Calculated properties

Within r²SCAN+rVV10, yttrium and niobium co-doped Hf₀.₅Zr₀.₅O₂, antipolar orthorhombic phase (Pbca), at 12.5% and 12.5% of cation sites, respectively (no applied stress, one SQS realization with cell contents Hf₁₂Zr₁₂Y₄Nb₄O₆₄) is found to have an effective number of nearest neighbors of Y of 6.8, a mean bond length of yttrium atoms of 2.257 angstrom, an effective number of nearest neighbors of Hf of 6.8, a mean bond length of hafnium atoms of 2.137 angstrom, an effective number of nearest neighbors of Zr of 6.8 and a mean bond length of zirconium atoms of 2.148 angstrom.
Within r²SCAN+rVV10, orthorhombic Pca2_1 Hf₀.₅Zr₀.₅O₂ with Al and Y on 6.25% and 6.25% of the cation sites and compensating V_O on 3.12% of the O sites (no applied stress, one SQS realization with cell contents Hf₁₄Zr₁₄Al₂Y₂O₆₂) is found to have an effective number of nearest neighbors of Y of 6.2, a mean bond length of yttrium atoms of 2.262 angstrom, an effective number of nearest neighbors of O of 3.3 and a mean bond length of oxygen atoms of 2.116 angstrom.
Within r²SCAN+rVV10, Y-doped, O-deficient tetragonal HfO₂ (P42/nmc) with Y on 6.25% of cation sites and compensating vacancies on 1.56% of O sites (epitaxially strained to the (111) plane of the polar phase at -1% biaxial strain, in its own lowest-energy orientation, single Hf₃₀Y₂O₆₃ SQS) (remark: the tetragonal cell is distorted, and is tetragonal only on average) is found to have an effective number of nearest neighbors of Y of 7.5, a mean bond length of yttrium atoms of 2.305 angstrom, an effective number of nearest neighbors of Hf of 6.7, a mean bond length of hafnium atoms of 2.134 angstrom, an effective number of nearest neighbors of O of 3.4 and a mean bond length of oxygen atoms of 2.143 angstrom.
Within r²SCAN+rVV10, antipolar o-Hf₀.₅Zr₀.₅O₂ (Pbca) containing 3.12% La and 3.12% Y on a cation basis plus compensating V_O on 1.56% of the O sublattice (no applied stress, one SQS realization with cell contents Hf₁₅Zr₁₅LaYO₆₃) is found to have an effective number of nearest neighbors of Y of 6.8, a mean bond length of yttrium atoms of 2.266 angstrom, an effective number of nearest neighbors of O of 3.4 and a mean bond length of oxygen atoms of 2.143 angstrom.
Within r²SCAN+rVV10, antipolar orthorhombic (Pbca) ZrO2 with Y on 12.5% of the cation sites and Mo on 6.25% of the cation sites (stress-free, one quasi-random Zr26Y4Mo2O64 cell) is found to have an effective number of nearest neighbors of Y of 6.8, a mean bond length of yttrium atoms of 2.270 angstrom, an effective number of nearest neighbors of Zr of 6.7, a mean bond length of zirconium atoms of 2.147 angstrom, an effective number of nearest neighbors of Mo of 5.7 and a mean bond length of molybdenum atoms of 1.939 angstrom.
monoclinic (P21/c) ZrO₂ with Y on 12.5% of cation sites and F on 6.25% of anion sites (no applied stress, one SQS realization with cell contents Zr₂₈Y₄O₆₀F₄) was studied in r²SCAN+rVV10, where its effective number of nearest neighbors of Y equals 6.8, its mean bond length of yttrium atoms equals 2.254 angstrom, its effective number of nearest neighbors of Zr equals 6.7, its mean bond length of zirconium atoms equals 2.143 angstrom, its effective number of nearest neighbors of O equals 3.4 and its mean bond length of oxygen atoms equals 2.151 angstrom.
rutile-phase TiO₂ containing 2 Y in place of Ti and 1 vacant O site per 8 formula units (+2% biaxially strained (001) film, most stable arrangement identified, orthorhombic Imm2) was studied in r²SCAN+rVV10 (remark: not checked against measurements), where its effective number of neighbours coordinating yttrium equals 5.8, its maximum atomic displacement of Y relative to its ideal position equals 0.20 angstrom and its maximum atomic displacement of O relative to its ideal position equals 0.26 angstrom.
monoclinic (P21/c) ZrO2 with Y on 6.25% of the cation sites and F on 3.12% of the anion sites (stress-free, one quasi-random Zr30Y2O62F2 cell) was studied in r²SCAN+rVV10, where its effective number of nearest neighbors of Y equals 6.9, its mean bond length of yttrium atoms equals 2.245 angstrom, its effective number of nearest neighbors of Zr equals 6.7, its mean bond length of zirconium atoms equals 2.143 angstrom, its effective number of nearest neighbors of O equals 3.4 and its mean bond length of oxygen atoms equals 2.147 angstrom.
Within r²SCAN+rVV10, Y-substituted m-phase ZrO₂ (P21/c) with an Y cation fraction of 18.8% and a compensating O-vacancy fraction of 4.69% (no applied stress, one SQS realization with cell contents Zr₂₆Y₆O₆₁) is found to have an effective number of nearest neighbors of Y of 6.6, a mean bond length of yttrium atoms of 2.278 angstrom, an effective number of nearest neighbors of Zr of 6.4, a mean bond length of zirconium atoms of 2.131 angstrom, an effective number of nearest neighbors of O of 3.3 and a mean bond length of oxygen atoms of 2.151 angstrom.
Within r²SCAN+rVV10, orthorhombic Pca2_1 Hf₀.₅Zr₀.₅O₂ with Y and Sc on 3.12% and 3.12% of the cation sites and compensating V_O on 1.56% of the O sites (no applied stress, one SQS realization with cell contents Hf₁₅Zr₁₅YScO₆₃) is found to have an effective number of nearest neighbors of Y of 6.8, a mean bond length of yttrium atoms of 2.262 angstrom, an effective number of nearest neighbors of Hf of 6.7, a mean bond length of hafnium atoms of 2.131 angstrom, an effective number of nearest neighbors of Zr of 6.6 and a mean bond length of zirconium atoms of 2.142 angstrom.
orthorhombic Pca2_1 Hf₀.₅Zr₀.₅O₂ with Y and Ge on 12.5% and 6.25% of the cation sites and compensating V_O on 3.12% of the O sites (no applied stress, one SQS realization with cell contents Hf₁₃Zr₁₃Y₄Ge₂O₆₂) was studied in r²SCAN+rVV10, where its effective number of nearest neighbors of Y equals 6.8, its mean bond length of yttrium atoms equals 2.283 angstrom, its effective number of nearest neighbors of Hf equals 6.4, its mean bond length of hafnium atoms equals 2.119 angstrom, its effective number of nearest neighbors of Zr equals 6.4 and its mean bond length of zirconium atoms equals 2.138 angstrom.
Within r²SCAN+rVV10, yttrium and tantalum co-doped Hf₀.₅Zr₀.₅O₂, antipolar orthorhombic phase (Pbca), at 12.5% and 12.5% of cation sites, respectively (no applied stress, one SQS realization with cell contents Hf₁₂Zr₁₂Y₄Ta₄O₆₄) is found to have an effective number of nearest neighbors of Y of 6.8, a mean bond length of yttrium atoms of 2.257 angstrom, an effective number of nearest neighbors of Hf of 6.8, a mean bond length of hafnium atoms of 2.138 angstrom, an effective number of nearest neighbors of Zr of 6.8 and a mean bond length of zirconium atoms of 2.148 angstrom.
Within r²SCAN+rVV10, tetragonal (P42/nmc) Hf0.5Zr0.5O2 with Y on 6.25% of the cation sites and compensating vacancies on 1.56% of the O sites (clamped to the polar phase's (111) plane at 0% biaxial strain, in its own lowest orientation, one quasi-random Hf15Zr15Y2O63 cell) is found to have an effective number of nearest neighbors of Y of 7.7, a mean bond length of yttrium atoms of 2.313 angstrom, an effective number of nearest neighbors of Hf of 6.6, a mean bond length of hafnium atoms of 2.136 angstrom, an effective number of nearest neighbors of Zr of 6.8 and a mean bond length of zirconium atoms of 2.159 angstrom.
polar o-HfO₂ with 12.5% of the cations replaced by Y and 3.12% of the O sites left vacant as compensation ((001) film, 0% epitaxial strain, one Hf₂₈Y₄O₆₂ SQS supercell) was studied in r²SCAN+rVV10, where its effective number of nearest neighbors of Y equals 6.8, its mean bond length of yttrium atoms equals 2.285 angstrom, its effective number of nearest neighbors of Hf equals 6.5, its mean bond length of hafnium atoms equals 2.124 angstrom, its effective number of nearest neighbors of O equals 3.4 and its mean bond length of oxygen atoms equals 2.137 angstrom.
Within r²SCAN+rVV10, orthorhombic Pca2_1 HfO₂ with Y and Sc on 6.25% and 6.25% of the cation sites and compensating V_O on 3.12% of the O sites (no applied stress, one SQS realization with cell contents Hf₂₈Y₂Sc₂O₆₂) is found to have an effective number of nearest neighbors of Y of 6.5, a mean bond length of yttrium atoms of 2.272 angstrom, an effective number of nearest neighbors of Hf of 6.6, a mean bond length of hafnium atoms of 2.125 angstrom, an effective number of nearest neighbors of Sc of 6.2 and a mean bond length of scandium atoms of 2.122 angstrom.
Within r²SCAN+rVV10, 12.5 cat.% Y-doped monoclinic (P21/c) ZrO₂ with charge-compensating vacancies on 3.12% of the oxygen sites and the dopants filling consecutive cation planes perpendicular to the c axis of the polar phase (Zr₂₈Y₄O₆₂ supercell, zero stress) is found to have an effective number of nearest neighbors of Y of 6.4, a mean bond length of yttrium atoms of 2.251 angstrom, an effective number of nearest neighbors of Zr of 6.5, a mean bond length of zirconium atoms of 2.138 angstrom, an effective number of nearest neighbors of O of 3.4 and a mean bond length of oxygen atoms of 2.148 angstrom.